At the r2SCAN level, an O atom (bonded to 1 In, 2 Ga and 1 Zn; 3.40 Å from the defect) at interstitial H (charge -1; as H on metal; nearest metals Ga at 1.7 Å, Zn at 1.8 Å, Zn at 2.6 Å, In at 3.0 Å and Ga at 3.1 Å) in amorphous InGaZnO4 quenched at 270 K/ps (remark: such values missed their lab check; a learned potential made the glass; usually not the lowest form at this charge) shows a ¹⁷O quadrupolar coupling constant C_Q of 0.94 MHz and a quadrupole asymmetry parameter η of 0.79.